DFT results

r2SCAN+rVV10 shifted to the HSE06 gap predicts that C14H15NO5 [P1] has a long-wavelength refractive index of 1.80, an ε_inf of 3.23, a n at 589 nm of 1.87, a birefringence in the long-wavelength limit of 0.471, a birefringence at a wavelength of 589 nm of 0.589 and an Abbe's number of 13.

r2SCAN+rVV10 shifted to the HSE06 gap predicts that tetragonal BaIn2Te4 [I422, no. 97] has a long-wavelength refractive index of 2.77, an ε_inf of 7.66, a n at 589 nm of 3.20, a birefringence in the long-wavelength limit of 0.284, a birefringence at a wavelength of 589 nm of 0.414 and a photon energy hν at the 1 per micron onset of direct absorption of 2.37 eV.

r2SCAN shifted to the HSE06 gap predicts that Eu6UO12 [R-3] has a long-wavelength refractive index of 2.09, an ε_inf of 4.38, a n at 589 nm of 2.18, a birefringence in the long-wavelength limit of 0.079, a birefringence at a wavelength of 589 nm of 0.079 and an Abbe's number of 14.

r2SCAN shifted to the HSE06 gap gives rhombohedral GeLi3S8Sc3 [R-3m, no. 166] a long-wavelength refractive index of 2.58, an ε_inf of 6.68, a n at 589 nm of 2.73, a birefringence in the long-wavelength limit of 0.249, a birefringence at a wavelength of 589 nm of 0.350 and a photon energy hν at the 1 per micron onset of direct absorption of 1.05 eV.

r2SCAN+rVV10 shifted to the HSE06 gap predicts that triclinic C7H10B2O5 [P-1, no. 2] has a long-wavelength refractive index of 1.69, an ε_inf of 2.85, a n at 589 nm of 1.73, a birefringence in the long-wavelength limit of 0.303, a birefringence at a wavelength of 589 nm of 0.341 and an Abbe's number of 25.

r2SCAN shifted to the HSE06 gap gives PbNbVO6 [P3] a long-wavelength refractive index of 2.33, an ε_inf of 5.42, a n at 589 nm of 2.45, a birefringence in the long-wavelength limit of 0.196, a birefringence at a wavelength of 589 nm of 0.221 and an Abbe's number of 13.

r2SCAN+rVV10 shifted to the HSE06 gap predicts that rhombohedral Br2Ca2S [R-3m, no. 166] has a long-wavelength refractive index of 1.90, an ε_inf of 3.60, a n at 589 nm of 1.94, a birefringence in the long-wavelength limit of 0.021, a birefringence at a wavelength of 589 nm of 0.023 and an Abbe's number of 28.

r2SCAN+rVV10 shifted to the HSE06 gap predicts that Na3Bi [Fm-3m] has a long-wavelength refractive index of 3.55, an ε_inf of 12.6, a n at 589 nm of 4.48, a photon energy hν at the 1 per micron onset of direct absorption of 0.37 eV, a theoretical optical absorption onset relative to E_g of 0.19 eV and a photon energy hν at the 10 per micron onset of direct absorption of 1.82 eV.

r2SCAN shifted to the HSE06 gap gives cubic F2Hg a long-wavelength refractive index of 1.77, an ε_inf of 3.13, a n at 589 nm of 1.81, an Abbe's number of 26, a photon energy hν at the 1 per micron onset of direct absorption of 3.46 eV and a theoretical optical absorption onset relative to E_g of 0.56 eV.

r2SCAN shifted to the HSE06 gap gives PdPt3S4 [P42/m] a long-wavelength refractive index of 3.68, an ε_inf of 13.6, a n at 589 nm of 4.62, a birefringence in the long-wavelength limit of 0.098, a birefringence at a wavelength of 589 nm of 0.634 and a photon energy hν at the 1 per micron onset of direct absorption of 1.39 eV.

r2SCAN+rVV10 shifted to the HSE06 gap gives monoclinic S4SbU [P2/m, no. 10] a long-wavelength refractive index of 2.93, an ε_inf of 8.60, a n at 589 nm of 3.35, a birefringence in the long-wavelength limit of 0.681, a birefringence at a wavelength of 589 nm of 1.023 and a photon energy hν at the 1 per micron onset of direct absorption of 1.79 eV.

r2SCAN shifted to the HSE06 gap gives CaP2O6 [C2/c] a long-wavelength refractive index of 1.57, an ε_inf of 2.46, a n at 589 nm of 1.58, a birefringence in the long-wavelength limit of 0.039, a birefringence at a wavelength of 589 nm of 0.040 and an Abbe's number of 81. In the lab, CaP2O6 (tetragonal) shows a refractive index of 1.588.

r2SCAN shifted to the HSE06 gap predicts that triclinic CaCuF6 [P-1, no. 2] has a long-wavelength refractive index of 1.91, an ε_inf of 3.66, a n at 589 nm of 2.18, a birefringence in the long-wavelength limit of 0.184, a birefringence at a wavelength of 589 nm of 0.235 and a photon energy hν at the 1 per micron onset of direct absorption of 2.16 eV.

r2SCAN shifted to the HSE06 gap gives AgScHfS4 [Imma] a long-wavelength refractive index of 2.71, an ε_inf of 7.33, a n at 589 nm of 3.00, a birefringence in the long-wavelength limit of 0.027, a birefringence at a wavelength of 589 nm of 0.030 and a photon energy hν at the 1 per micron onset of direct absorption of 1.73 eV.

r2SCAN+rVV10 shifted to the HSE06 gap gives trigonal Al2Cl8GaIn [P-3m1, no. 164] a long-wavelength refractive index of 1.69, an ε_inf of 2.86, a n at 589 nm of 1.73, a birefringence in the long-wavelength limit of 0.055, a birefringence at a wavelength of 589 nm of 0.059 and an Abbe's number of 26.

r2SCAN+rVV10 shifted to the HSE06 gap predicts that C3H5F6FeN4O3P [P-1] has a long-wavelength refractive index of 1.84, an ε_inf of 3.39, a n at 589 nm of 1.96, a birefringence in the long-wavelength limit of 0.256, a birefringence at a wavelength of 589 nm of 0.358 and an Abbe's number of 8.3.

r2SCAN shifted to the HSE06 gap with spin–orbit coupling predicts that NaPbAs [P63mc] has a long-wavelength refractive index of 3.76, an ε_inf of 14.1, a n at 589 nm of 4.18, a birefringence in the long-wavelength limit of 0.445, a birefringence at a wavelength of 589 nm of 1.070 and a photon energy hν at the 1 per micron onset of direct absorption of 0.44 eV.

r2SCAN+rVV10 shifted to the HSE06 gap predicts that triclinic C24H42Br2N2S2Si2 [P-1, no. 2] has a long-wavelength refractive index of 1.76, an ε_inf of 3.09, a n at 589 nm of 1.81, a birefringence in the long-wavelength limit of 0.239, a birefringence at a wavelength of 589 nm of 0.325 and an Abbe's number of 15.

r2SCAN+rVV10 shifted to the HSE06 gap gives Tl2ZnBr8 [C2/m] a long-wavelength refractive index of 2.10, an ε_inf of 4.42, a n at 589 nm of 2.27, a birefringence in the long-wavelength limit of 0.189, a birefringence at a wavelength of 589 nm of 0.214 and a photon energy hν at the 1 per micron onset of direct absorption of 2.40 eV.

r2SCAN+rVV10 shifted to the HSE06 gap gives tetragonal Cs4CuKO2S [P4/mmm, no. 123] a long-wavelength refractive index of 1.81, an ε_inf of 3.29, a n at 589 nm of 1.88, a birefringence in the long-wavelength limit of 0.003, a birefringence at a wavelength of 589 nm of 0.011 and a photon energy hν at the 1 per micron onset of direct absorption of 2.85 eV.

r2SCAN+rVV10 shifted to the HSE06 gap gives monoclinic Cu2Rb2Se4Th [C2/m, no. 12] a long-wavelength refractive index of 2.45, an ε_inf of 5.99, a n at 589 nm of 2.69, a birefringence in the long-wavelength limit of 0.228, a birefringence at a wavelength of 589 nm of 0.344 and a photon energy hν at the 1 per micron onset of direct absorption of 2.17 eV.

r2SCAN+U shifted to the HSE06 gap predicts that tetragonal F6Fr2NaNi [I4/mmm, no. 139] has a long-wavelength refractive index of 1.60, an ε_inf of 2.57, a n at 589 nm of 1.63, a birefringence in the long-wavelength limit of 0.063, a birefringence at a wavelength of 589 nm of 0.071 and an Abbe's number of 36.

r2SCAN+rVV10 shifted to the HSE06 gap gives monoclinic Ba2CdI2O2 [C2/m, no. 12] a long-wavelength refractive index of 2.03, an ε_inf of 4.11, a n at 589 nm of 2.08, a birefringence in the long-wavelength limit of 0.062, a birefringence at a wavelength of 589 nm of 0.073 and an Abbe's number of 25.

r2SCAN shifted to the HSE06 gap gives orthorhombic AlO6Y3 [Cmc21, no. 36] a long-wavelength refractive index of 1.87, an ε_inf of 3.50, a n at 589 nm of 1.90, a birefringence in the long-wavelength limit of 0.017, a birefringence at a wavelength of 589 nm of 0.018 and an Abbe's number of 50.